DFT results

formula  system  functional  remark  result
reaction Rh(CH2CHCHCH2)(Cp)* + O* → Rh(cyclo[CCHCHCHCH])(CH2CHCHCH2)* + OH* on Rh(111) precovered with 10.2 O per nm²  simulation cell of 1.57 nm² in the surface plane  harmonic transition-state theory on rev-vdW-DF2  this method missed its lab check on clean surfaces' barriers; an adsorbate's ring lies on the surface, and has nearly left its metal; the barrier may be too high, as the path starts above the reactants' lowest state; may be too fast, as any rise to the separated fragments isn't counted  log10 of the forward rate constant in s⁻¹ at 200 °C, per site at unit coverages -2.3; log10 of the forward rate constant in s⁻¹ at 300 °C, per site at unit coverages 0.6; log10 of the forward rate constant in s⁻¹ at 400 °C, per site at unit coverages 2.6
reaction Ir(C2H4)2(Cp)* → Ir(cyclo[CCHCHCHCH])(C2H4)2* + H* on Ir(111) precovered with 5.0 O per nm²  simulation cell of 1.61 nm² in the surface plane  harmonic transition-state theory on r2SCAN+rVV10//rev-vdW-DF2  the same calculation in rev-vdW-DF2 missed its lab check on clean surfaces' barriers; the barrier may be too low, as DFT didn't follow the whole path; no saddle, as the path falls straight to the products; may be too fast, as any rise to the separated fragments isn't counted  log10 k_fwd (s⁻¹) at 200 °C 12.9; log10 k_fwd (s⁻¹) at 300 °C 12.8; log10 k_fwd (s⁻¹) at 400 °C 12.7
reaction MoCp(CO)2(NO)* → MoCp(CO)(NO)* + CO* on Mo(110) precovered with 9.1 CO per nm²  simulation cell of 1.75 nm² in the surface plane  harmonic transition-state theory on RPBE//rev-vdW-DF2  an adsorbed state may be short-lived; the barrier may be too high, as the path starts above the reactants' lowest state; may be too fast, as any rise to the separated fragments isn't counted  log10 k_fwd (s⁻¹) at 200 °C -4.4; log10 k_fwd (s⁻¹) at 300 °C -1.2; log10 k_fwd (s⁻¹) at 400 °C 1.0
the reaction Al(C2H5)(dmap)* → Al(dmap)* + C2H5* on Al-terminated Ni2Al3(10-11)  dmap: 1-dimethylamino-2-propoxide  harmonic transition-state theory on RPBE//rev-vdW-DF2  -  log10 k_fwd (s⁻¹) at 200 °C 3.6; log10 k_fwd (s⁻¹) at 300 °C 5.1; log10 k_fwd (s⁻¹) at 400 °C 6.3; base-10 logarithm of the per-site reverse rate constant in s⁻¹ at 300 °C and unit coverages 3.3
the reaction AlH2(dmap)* → AlH(dmap)* + H* on Al-terminated NiAl(100)  dmap: 1-dimethylamino-2-propoxide  harmonic transition-state theory on r2SCAN+rVV10//rev-vdW-DF2  the same calculation in rev-vdW-DF2 missed its lab check on barriers  log10 k_fwd (s⁻¹) at 200 °C 7.2; log10 k_fwd (s⁻¹) at 300 °C 8.3; log10 k_fwd (s⁻¹) at 400 °C 9.1; base-10 logarithm of the per-site reverse rate constant in s⁻¹ at 300 °C and unit coverages 9.5; log10 of the reactive sticking probability at 300 °C 0.0
reaction Al(acac)(CH3)2* → Al(CH3)2* + acac* on Al/Cu-terminated η2-CuAl(001) (axes b < c < a)  acac: acetylacetonate  harmonic transition-state theory on rev-vdW-DF2  this method missed its lab check on barriers; only an estimate, as no saddle converged  log10 k_fwd (s⁻¹) at 200 °C 0.2; log10 k_fwd (s⁻¹) at 300 °C 2.7; log10 k_fwd (s⁻¹) at 400 °C 4.5; base-10 logarithm of the per-site reverse rate constant in s⁻¹ at 300 °C and unit coverages 8.6; log10 of the reactive sticking probability at 300 °C 0.0
carbon-depositing step CNH₂* → NH₂* + C* on mixed silicon/titanium-terminated Ti₅Si₃(0001)  -  harmonic transition-state theory on rev-vdW-DF2  this method missed its lab check on barriers; the program warned about an electronic state; a lower path, on which other bonds change too, may exist  log10 k_fwd (s⁻¹) at 200 °C 1.5; log10 k_fwd (s⁻¹) at 300 °C 3.6; log10 k_fwd (s⁻¹) at 400 °C 5.1
MoO₂Cl₂* dissociation into MoO₂Cl* and Cl* on Si-terminated Mo₃Si(110) with 14.8 preadsorbed H atoms per nm²  simulation cell of 1.35 nm² in the surface plane  harmonic transition-state theory on r2SCAN+rVV10//rev-vdW-DF2  the same calculation in rev-vdW-DF2 missed its lab check on clean surfaces' barriers; the layer rearranges into a higher form than its reference, and a lower one may exist; an adsorbed state may be short-lived; may be too fast, as any rise to the separated fragments isn't counted  log10 k_fwd (s⁻¹) at 200 °C 7.4; log10 k_fwd (s⁻¹) at 300 °C 8.3; log10 k_fwd (s⁻¹) at 400 °C 9.0